Calculated properties

Formula  Symmetry  System  Theory  Result
InAl2BN4  P-42m  +2% (001) biaxial strain  DFT (PBEsol)  theoretical lowest direct band-gap energy E_dir 1.754 eV
Hf3ZrGe4Sb4  I4mm  -  MS1  electronic density of states near the Fermi level (within about 0.4 eV) 0.336 states/eV per atom